DFT results

[HSE06 (relaxed in HSE06)] an O vacancy holding one H in amorphous In-Ge oxide (In:Ge = 5:1), mean over sites, Fermi level at the conduction band minimum, against ½O2 and ½H2 (remark: a learned potential made the glass; not checked against measurements): charged-state formation energy (q = +1) = 2.76 eV